Calculated properties

HSE gives W on Si's site near the interface of SiO2 on Si(001) (model 3) (1.4 Å into the amorphous SiO2 from interface 2, at a site bonded to 4 O) (remark: one site in one model; this method missed its lab check) a Fermi contact coupling of 183W at the atom carrying the most spin, charge state -1 of 212.5 MHz.
HSE06+D3(BJ) gives W_Hf near the a-HfO2/monolayer WSe2 interface (1.8 Å into the amorphous HfO2 from interface 1, at a site bonded to 5 O) (remark: one site in one model; this method missed its lab check) a Fermi contact coupling of 183W at the atom carrying the most spin, charge state +1 of -54.1 MHz.